{"formula": "reaction Ir(EtCp)(cod)* → Ir(cyclo[CCH2CH2CHCHCH2CH2CH])(EtCp)* + H* on Ir(211) precovered with 5.5 H per nm²", "case": "1.82 nm² cell, cod: 1,5-cyclooctadiene", "xc": "harmonic transition-state theory on rev-vdW-DF2", "remark": "this method missed its lab check on clean surfaces' barriers; the barrier may be far too high, as the path may not begin at the reactant's lowest pose; any barrier to entering the layer is left out; may be too fast, as any rise to the separated fragments isn't counted", "decadic logarithm of the reactive sticking coefficient at 300 °C in the absence of blocking by the layer": 0.0}
{"formula": "non-crystalline In-Ga oxide of metal composition In:Ga = 2:1", "case": "O atom (neighbours Ga at 1.82 Å (which has 4 O), Ga at 1.94 Å (5 O), In at 2.16 Å (6 O)), defect-free, quenched sample 5, 1 eV broadening, energy scale calibrated to ZnO's measured peak", "xc": "r2SCAN with half a core hole", "remark": "not checked against measurements; a learned potential made the glass", "σ_peak (O K-edge absorption, 1st of 3 peaks) [Mb]": 0.97, "σ_abs at O K-edge peak 2 of 3 [Mb]": 1.10, "oxygen K-edge X-ray absorption cross section at peak 3 of 3 [Mb]": 0.47}
{"formula": "Si-terminated HfSi(210) slab with SiI3N(CH3)2 adsorbed (bulk axes b < c < a)", "xc": "detailed balance with unit sticking on optB88-vdW//rev-vdW-DF2", "remark": "the same calculation in rev-vdW-DF2 missed its lab check on binding energies; an adsorbate has partly split; some starts fell apart, so it may be short-lived", "log10 of the desorption rate constant in s⁻¹ at 200 °C": -9.2, "log10 of the desorption rate constant in s⁻¹ at 300 °C": -4.6, "log10 of the desorption rate constant in s⁻¹ at 400 °C": -1.4}
{"formula": "amorphous HfO2 with 6.7 OH groups/nm²", "case": "surface O atom (bonded to Hf, and to Si of the adsorbate; accepting an H bond from O; 1.2 Å below the adsorbate-free surface's top heavy atom) beside intact adsorbed SiCl2, coverage 0.84 per nm²", "xc": "r2SCAN ΔSCF on r2SCAN+rVV10 geometries", "remark": "its lab check passed, but had no case like this; one small patch, and a learned potential made the glass; a bond of the surface opens", "O 1s binding energy (referenced to the vacuum level of the adsorbate-free surface, calibrated to one measured line) [eV]": 534.90, "ΔBE(O 1s) vs. the substrate peak [eV]": 0.55, "O 1s BE shift from the substrate line (initial-state part only) [eV]": 0.12, "O 1s XPS shift due to final-state effects, measured from the substrate's own peak [eV]": 0.43}